First-principles data

When an In atom (bonded to 5 O; 3.92 Å from the defect) at interstitial H (charge -1; as a hydroxyl; nearest metals Zn at 2.3 Å, Zn at 2.4 Å, In at 2.5 Å, Zn at 2.8 Å and Zn at 3.1 Å) in amorphous In-Ga-Zn oxide (In:Ga:Zn = 1:1:2) is calculated with HSE06 on r2SCAN geometries (remark: such values missed their lab check, which had only other elements; a learned potential made the glass; metals trap two of the electrons, and in HSE06 such forms are almost never as stable as charge +1; the sign means little, as η is near 1), the quadrupole coupling C_Q of ¹¹⁵In is 224 MHz.
We ran r2SCAN on an In atom (bonded to 4 O; to 5 O without the defect; 3.44 Å from the defect) at interstitial H (charge -1; as a hydroxyl; nearest metals Zn at 2.7 Å, In at 2.7 Å, Ga at 3.0 Å, Ga at 3.1 Å and In at 3.2 Å) in reduced-density amorphous InGaZnO₄ (ρ = 5.24 g cm⁻³) (remark: such values missed their lab check, which had only other elements; a learned potential made the glass; metals trap two of the electrons, and in HSE06 such forms are almost never as stable as charge +1; includes a lasting rearrangement of the glass) and found that its quadrupole coupling C_Q of ¹¹⁵In is 266 MHz and its field-gradient asymmetry η is 0.87.
We ran r2SCAN on an In atom (bonded to 5 O; to 4 O without the defect; 2.64 Å from the defect) at interstitial H (charge -1; as a hydroxyl; nearest metals In at 2.6 Å, In at 2.6 Å, In at 2.7 Å, Ga at 2.8 Å and In at 2.8 Å) in In-Ga-Zn oxide (amorphous, 2:2:1 metal atomic ratio) (remark: such values missed their lab check, which had only other elements; a learned potential made the glass; it may ionize in a larger cell; metals trap two of the electrons, and in HSE06 such forms are almost never as stable as charge +1) and found that its quadrupole coupling C_Q of ¹¹⁵In is -323 MHz and its field-gradient asymmetry η is 0.43.
When an In atom (bonded to 6 O; 3.07 Å from the defect) at interstitial H (charge +1; as a hydroxyl; nearest metals In at 2.6 Å, In at 2.6 Å, In at 3.0 Å, In at 3.1 Å and In at 3.2 Å) in In-Ga-Zn oxide (amorphous, 10:1:1 metal atomic ratio) is calculated with r2SCAN (remark: such values missed their lab check, which had only other elements; a learned potential made the glass; includes a lasting rearrangement of the glass), the quadrupole coupling C_Q of ¹¹⁵In is 152 MHz and the field-gradient asymmetry η is 0.84.